DFT results

Formula & Case & Theory & Remark & Result \\
\hline
the gas-phase reaction Ba(EtCp)2 → Ba(EtCp) + EtCp & - & ωB97M(2)//PBE0-D3(BJ) & not checked against measurements & bond dissociation enthalpy at 298 K 372.0 kJ/mol \\
the gas-phase reaction MoF5(NiPr2) → MoF5 + NiPr2 & - & r2SCAN-D4//PBE0-D3(BJ) & not checked against measurements & bond dissociation enthalpy at 298 K 212.3 kJ/mol \\
gas-phase reaction Cu(hfac)2(PH3) → Cu(hfac)2 + PH3 & hfac: hexafluoroacetylacetonato & ωB97M(2)//PBE0-D3(BJ) & this method missed its lab check & bond dissociation enthalpy at 298 K 25.8 kJ/mol \\
the gas-phase reaction Cr(CO)5(PF3) → Cr(CO)5 + PF3 & - & ωB97M(2)//PBE0-D3(BJ) & this method missed its lab check & bond dissociation enthalpy at 298 K 188.4 kJ/mol \\
gas-phase reaction SiCl2(OMe2) → SiCl2 + Me2O & - & PBE0-D3(BJ) & not checked against measurements & bond dissociation enthalpy at 298 K 65.1 kJ/mol; entropy change of the reaction at 298 K and 1 bar 150 J/(mol K) \\
gas-phase reaction GeCl3(OSiMe3) → GeCl3 + OSiMe3 & - & ωB97M(2)//PBE0-D3(BJ) & not checked against measurements & bond dissociation enthalpy at 298 K 442.8 kJ/mol \\
gas-phase reaction SnCl3(OAc) → SnCl3 + OAc & - & ωB97M(2)//PBE0-D3(BJ) & not checked against measurements & bond dissociation enthalpy at 298 K 364.9 kJ/mol \\
gas-phase reaction La(NMe2)3 → La(NMe2)2 + NMe2 & - & ωB97M(2)//PBE0-D3(BJ) & not checked against measurements & bond dissociation enthalpy at 298 K 326.5 kJ/mol \\
the gas-phase reaction TiCp2Et2 → TiCp2Et + Et & - & ωB97M(2)//PBE0-D3(BJ) & - & bond dissociation enthalpy at 298 K 176.6 kJ/mol \\
gas-phase reaction AlH2(OtBu) → AlH2 + OtBu & - & CCSD(T)//PBE0-D3(BJ) & not checked against measurements & bond dissociation enthalpy at 298 K 494.7 kJ/mol \\
gas-phase reaction Zr(NMe2)4(CO) → Zr(NMe2)4 + CO & - & ωB97M(2)//PBE0-D3(BJ) & not checked against measurements & bond dissociation enthalpy at 298 K 12.3 kJ/mol \\
gas-phase reaction Ti(MeCp)(NEtMe)3 → Ti(MeCp)(NEtMe)2 + NEtMe & - & PBE0-D3(BJ) & not checked against measurements & bond dissociation enthalpy at 298 K 258.9 kJ/mol; entropy change of the reaction at 298 K and 1 bar 223 J/(mol K) \\
gas-phase reaction Si(SiH3)F3 → SiF3 + SiH3 & - & r2SCAN-D4//PBE0-D3(BJ) & - & bond dissociation enthalpy at 298 K 320.5 kJ/mol \\
gas-phase reaction W(CO)5(NMe3) → W(CO)4(NMe3) + CO & - & r2SCAN-D4//PBE0-D3(BJ) & this method missed its lab check & bond dissociation enthalpy at 298 K 183.7 kJ/mol \\
gas-phase reaction TaH3 → TaH2 + H & - & PBE0-D3(BJ) & not checked against measurements; spin-orbit coupling is treated only roughly & bond dissociation enthalpy at 298 K 299.0 kJ/mol; entropy change of the reaction at 298 K and 1 bar 108 J/(mol K) \\
gas-phase reaction WCl4 → WCl3 + Cl & - & r2SCAN-D4//PBE0-D3(BJ) & - & bond dissociation enthalpy at 298 K 385.8 kJ/mol \\
gas-phase reaction AlMe2(hfac) → AlMe2 + hfac & hfac: hexafluoroacetylacetonato & CCSD(T)//PBE0-D3(BJ) & not checked against measurements & bond dissociation enthalpy at 298 K 582.1 kJ/mol \\
gas-phase reaction Hf(NMe2)4(NH3) → Hf(NMe2)4 + NH3 & - & CCSD(T)//PBE0-D3(BJ) & not checked against measurements & bond dissociation enthalpy at 298 K 43.4 kJ/mol \\
gas-phase reaction Nb(vinyl)Cl4 → NbCl4 + vinyl & - & r2SCAN-D4//PBE0-D3(BJ) & not checked against measurements & bond dissociation enthalpy at 298 K 195.0 kJ/mol \\
the gas-phase reaction SbH2(nPr) → SbH2 + nPr & - & PBE0-D3(BJ) & - & bond dissociation enthalpy at 298 K 222.0 kJ/mol; entropy change of the reaction at 298 K and 1 bar 177 J/(mol K) \\
the gas-phase reaction Si(CF3)4 → Si(CF3)3 + CF3 & - & CCSD(T)//PBE0-D3(BJ) & - & bond dissociation enthalpy at 298 K 345.8 kJ/mol \\
the gas-phase reaction S(OH)2 → S(OH) + OH & - & PBE0-D3(BJ) & not checked against measurements & bond dissociation enthalpy at 298 K 303.2 kJ/mol; entropy change of the reaction at 298 K and 1 bar 155 J/(mol K) \\
the gas-phase reaction CoI(CO)4 → Co(CO)4 + I & - & ωB97M-V//PBE0-D3(BJ) & unsure, as CCSD(T) disagrees & bond dissociation enthalpy at 298 K 139.1 kJ/mol; Gibbs free energy of reaction at 298 K and 1 bar 96 kJ/mol; Gibbs free energy of reaction at 500 K and 1 bar 67 kJ/mol; Gibbs free energy of reaction at 700 K and 1 bar 37 kJ/mol \\
gas-phase reaction TiCl3(OiPr) → TiCl2(OiPr) + Cl & - & CCSD(T)//PBE0-D3(BJ) & - & bond dissociation enthalpy at 298 K 391.2 kJ/mol \\
gas-phase reaction NbF4(OMe) → NbF4 + OMe & - & ωB97M-V//PBE0-D3(BJ) & not checked against measurements & bond dissociation enthalpy at 298 K 365.8 kJ/mol; Gibbs free energy of reaction at 298 K and 1 bar 314 kJ/mol; Gibbs free energy of reaction at 500 K and 1 bar 276 kJ/mol; Gibbs free energy of reaction at 700 K and 1 bar 238 kJ/mol \\
gas-phase reaction NiCl2 → NiCl + Cl & - & CCSD(T)//PBE0-D3(BJ) & the program warned about an electronic state; a large T1 diagnostic & bond dissociation enthalpy at 298 K 370.2 kJ/mol \\
gas-phase reaction Ti(SiH3)4 → Ti(SiH3)3 + SiH3 & - & ωB97M(2)//PBE0-D3(BJ) & not checked against measurements; a species has a lower, rearranged form & bond dissociation enthalpy at 298 K 173.4 kJ/mol \\
gas-phase reaction PtF3 → PtF2 + F & - & CCSD(T)//PBE0-D3(BJ) & not checked against measurements; spin-orbit coupling is treated only roughly & bond dissociation enthalpy at 298 K 206.5 kJ/mol \\
gas-phase reaction W(CO)5(CNMe) → W(CO)5 + CNMe & CNMe: methyl isocyanide & ωB97M-V//PBE0-D3(BJ) & this method missed its lab check & bond dissociation enthalpy at 298 K 202.0 kJ/mol; Gibbs free energy of reaction at 298 K and 1 bar 156 kJ/mol; Gibbs free energy of reaction at 500 K and 1 bar 121 kJ/mol; Gibbs free energy of reaction at 700 K and 1 bar 87 kJ/mol \\
gas-phase reaction Ta(OH)4 → Ta(OH)3 + OH & - & CCSD(T)//PBE0-D3(BJ) & not checked against measurements & bond dissociation enthalpy at 298 K 423.4 kJ/mol \\
gas-phase reaction Si(iPr)F3 → SiF3 + iPr & - & ωB97M-V//PBE0-D3(BJ) & - & bond dissociation enthalpy at 298 K 398.8 kJ/mol; Gibbs free energy of reaction at 298 K and 1 bar 342 kJ/mol; Gibbs free energy of reaction at 500 K and 1 bar 303 kJ/mol; Gibbs free energy of reaction at 700 K and 1 bar 265 kJ/mol \\
gas-phase reaction LaCp2(NCO) → LaCp2 + NCO & - & r2SCAN-D4//PBE0-D3(BJ) & not checked against measurements & bond dissociation enthalpy at 298 K 493.9 kJ/mol \\